DFT results

1. Sr₅Pb₃O₈ in Imm2: rev-vdW-DF2 electron effective mass 0.69 electron masses
2. Cu2CdGeS4 in I-42m: SG4 electron effective mass 0.09 electron masses
3. BiSbGeO₅ in Cm: r²SCAN electron effective mass 0.53 electron masses
4. Ba₄Zn₂As₂BiSb in Pm: N12 (remark: doubtful: the gap is so narrow that the bands may be inverted) electron effective mass 0.11 electron masses
5. ordered Cs₂Ba₀.₅Sr₀.₅CdAs₂ in I-42m: GGA-PBEsol electron effective mass 0.14 electron masses
6. Ag₃AuO₆ in P1: r²SCAN electron effective mass 0.89 electron masses
7. Cu₂CrS₄ in P-42m: mTASK electron effective mass 2.25 electron masses
8. Cd2Zn2Hg2S3Se3 in Cm: r²SCAN electron effective mass 0.09 electron masses
9. Li2AgAsSe3S in Cm: HSE (remark: doubtful) electron effective mass 0.53 electron masses
10. BaSrZnSeO₆ in F-43m: LAK electron effective mass 0.21 electron masses
11. AgTaN₂ in I-42d: vdW-DF3-opt1 electron effective mass 0.42 electron masses
12. Na₂InRhSe₄ in P2/m: HSE electron effective mass 0.30 electron masses
13. HfSn₂SiO₈ in Immm: WC electron effective mass 0.28 electron masses
14. CaPb4TeSe4 in I4/m: GGA-PBEsol electron effective mass 0.19 electron masses
15. ZrSnPtS₆ in Cm, ultrathin sheet, 2 ML: r²SCAN+rVV10 electron effective mass 1.19 electron masses
16. LaZrSbO₆ in P312: r²SCAN+D3(BJ)-ATM electron effective mass 0.59 electron masses